Simulation summary

According to HSE06, Ge substituting for Si (3-fold site) in Ca2RuSi2 (C2/m) (1 in 12) has a substitutional energy of 0.19 eV.
At the PBEsol level, Na2TaVSe4(11-20) surface (No. 187) (8.6 Å film) (remark: doubtful) shows a specific surface energy of 0.97 J/m².